First-principles data

With HSE06-D3(BJ)//r2SCAN+rVV10, we obtain for the reaction Mo(CO)6 → MoC6O6(NH2)* (in which the surface's Si-N bond parts, with what it took from the surface in brackets) at a full inhibitor layer of 1,2,4-triazole (bound by triazole + NH2* → C2H2N3* + NH3; 3.4 per nm²) on a-Si₃N₄ with 4.3 NH₂/nm² and 4.3 NH/nm² (A = 1.16 nm² per cell) (remark: not checked against measurements; its edge-sharing tetrahedra may be unusually reactive; one patch of a glass that a learned potential made; the slab has a lower form) a transition-state energy relative to the separated reactants of 1.31 eV, an activation energy from the adsorbed state of 1.99 eV, a change in transition-state energy due to the inhibitor (inhibited − uninhibited, most favorable site on each) of 0.43 eV and a reaction energy with the products still adsorbed, referenced to the separated reactants of -0.39 eV.
With HSE06-D3(BJ)//r2SCAN+rVV10, we obtain for the etch step I(g) → I (on the site's own Ge), with the surface's Ge-I parted (the first reaction of I• near the Ge-Si back bond of (*Si)GeI3) on mono-H-terminated Si(111), one H per top-layer Si (surface area of 1.15 nm² per cell) (remark: this method missed its lab check on barriers; a barrierless path may exist; another bond may react more easily; its electronic state is in doubt; semilocal DFT tends to lower or remove radicals' barriers; without the halogen atom's spin-orbit coupling) a transition-state energy relative to the separated reactants of 0.39 eV.